Computed values

At the DFT-r2SCAN level, Cs2BaOs3O12 (R-3m) shows an occupation n_2p per O atom of 4.8 and an occupied O 2p band center relative to the Fermi level of -4.23 eV.